First-principles data

pristine monoclinic ZrO₂(1̄11), surface Zr atom (bonded to 6 O, and to F and C of the adsorbate; 1.2 Å below the adsorbate-free surface's top heavy atom) beside reacted hexafluorobutadiene (split into C4F4 (on O and Zr) and 2 × F (on Zr)), adsorbed at a surface density of 0.75 × 10¹⁴ per cm² by PBEsol ΔSCF on r²SCAN+rVV10 geometries (remark: its lab check passed, but had no case like this; its calibration, in a metal, may not carry over; other products may be lower; less sure for a transition metal in a compound) → Zr 3d5/2 core-electron binding energy (CEBE) from the adsorbate-free substrate's vacuum level on a scale anchored to one measured line 186.42 eV